First-principles data

Nb5Ga3 (I4/mcm), start: r²SCAN by G0W0@r²SCAN -> lifetime of electrons at 2 eV by G0W0 6.7 fs, inelastic mean free path of electrons at 2 eV by G0W0 1.7 nm, lifetime of holes at 2 eV by G0W0 5.3 fs, inelastic mean free path of holes at 2 eV by G0W0 1.0 nm, inelastic mean free path of electrons at 5 eV by G0W0 0.5 nm